* MnP-type NiSi in Pnma: PBE N(E) within ~0.2 eV of E_F 0.266 states/eV per atom